According to r2SCANh, triclinic Mg₃Sn₂P₄Po [P1] has a net magnetization of 0.00 μB per atom. According to r2SCAN+rVV10, KTa2NbO8 [Cmcm] has a V/N of 14.9 Å^3/atom. According to r²SCAN, K2AgInF6 [Fm-3m] has a crystal density of 3.98 g/cc and an atomisation energy per atom of 3.80 eV/atom. According to r2SCAN+rVV10, Cu2MgO4 [C2/m] has a net magnetization of 0.00 μB per atom.